{"compound": "monoclinic hafnium dioxide", "space_group": "P21/c", "system": "F on the O site complexed with F on the O site, charge -1, spin 1/2, on the O site with 3 Hf at a mean 2.08 Å and the O site with 3 Hf at a mean 2.08 Å, about C1 symmetry, nucleus: Hf with 7 O at 2.07 to 2.24 Å, 3.34 Å from the atom with the most spin", "method": "hybrid DFT (HSE06)", "remark": "hardly checked against measurements for such a metal; the orbital term is left out, and may be large; the isotropic part lacks core polarization", "principal component of A(¹⁷⁷Hf) with the smallest absolute value [MHz]": 12.7, "principal component of A(¹⁷⁷Hf) with the second-largest magnitude [MHz]": 14.5, "hafnium-177 hyperfine interaction tensor eigenvalue farthest from zero [MHz]": 18.5}